Relaxed structures from a DFT study of the gas-phase abstraction In(CH3)3 + F → In(CH2)(CH3)2 + HF

They can include metastable forms and fragments. Learned potentials proposed many of the starting structures.

The reactants' complex (3 C, 1 F, 9 H and 1 In atoms, doublet), relaxed in ωB97X-D3(BJ):
14
pbc="F F F"
In 0.355 -0.28 0.545
C -0.872 -2.014 0.402
H -1.938 -1.759 0.298
H -0.553 -2.607 -0.467
H -0.749 -2.633 1.304
C 0.384 1.661 1.419
H 0.68 1.59 2.478
H -0.599 2.151 1.366
H 1.128 2.278 0.895
C -0.011 0.573 -1.981
H -0.802 -0.116 -2.288
H -0.26 1.622 -1.802
H 1.035 0.286 -2.125
F 2.203 -0.753 -0.042
